Simulation summary

Crystal, Space group, Case, Functional, Remark, Result
Ni₃Cu₅, P2/m, -, DFT-PBE, doubtful, density of states within about 0.2 eV of the Fermi level 0.861 states/eV per atom
PtAl, P3m1, -, optB86b-vdW, -, density of states within about 0.2 eV of the Fermi level 0.388 states/eV per atom
ScSn₃As₄, Pm3̄m, -, WC, -, density of states within about 0.2 eV of the Fermi level 0.262 states/eV per atom
Rb₂Ge₂H₅Br, P4/mmm, -, DFT-r2SCAN, doubtful, density of states within about 0.2 eV of the Fermi level 0.049 states/eV per atom
zinc blende tantalum carbide, -, -, LAK, -, density of states within about 0.2 eV of the Fermi level 0.303 states/eV per atom; mean Fermi velocity 7.873 10⁵ m/s
CoCu2, I4/mmm, +2.4% shear strain between [001] and [100], DFT-PBEsol, -, density of states within about 0.2 eV of the Fermi level 0.824 states/eV per atom; mean Fermi velocity 3.532 10⁵ m/s; spin polarisation near the Fermi level -61.70 %; largest spin moment on one atom 1.574 μB; energy relative to the unstrained cell 2.127 meV/atom; shear stress 2.538 GPa
TiNbCo4Al2, Pmm2, -, DFT (LDA), -, density of states within about 0.2 eV of the Fermi level 0.930 states/eV per atom
WMoGe₂Si₂, Amm2, +3% biaxial (001) strain at constant perpendicular cell length, DFT (LDA), doubtful, density of states within about 0.2 eV of the Fermi level 0.148 states/eV per atom
NbVN2, Pmm2, "+1.6% biaxial strain in the (001) plane, other dimensions held", DFT-PBE, -, "density of states within about 0.2 eV of the Fermi level 0.132 states/eV per atom; energy relative to the unstrained cell 12.04 meV/atom; mean in-plane stress, positive in tension 11.83 GPa"
NaGaSSe, R3m, -, optB88-vdW, -, density of states within about 0.2 eV of the Fermi level 1.062 states/eV per atom; mean Fermi velocity 2.208 10⁵ m/s
PbSi3C2Ge2, Cm, +1% biaxial strain in the (001) plane, GFN1-xTB (tight binding), -, density of states within about 0.2 eV of the Fermi level 0.195 states/eV per atom
Zr2PtNiSi4, Pm, -, DFT (LDA), -, density of states within about 0.2 eV of the Fermi level 0.353 states/eV per atom
TiAl₃O₆, R3, -, DFT-PBEsol, -, density of states within about 0.2 eV of the Fermi level 0.482 states/eV per atom; spin polarisation near the Fermi level 100 %; largest spin moment on one atom 0.770 μB
ScAg₂, I4/mmm, -, WC, -, density of states within about 0.2 eV of the Fermi level 0.421 states/eV per atom; mean Fermi velocity 5.015 10⁵ m/s
B2 NiAl, Pm-3m, -, DFT-PBEsol, -, density of states within about 0.2 eV of the Fermi level 0.414 states/eV per atom; mean Fermi velocity 7.342 10⁵ m/s
As₂P₅I₃, Cm, at a pressure of 6 GPa, DFT (LDA), doubtful, density of states within about 0.2 eV of the Fermi level 0.330 states/eV per atom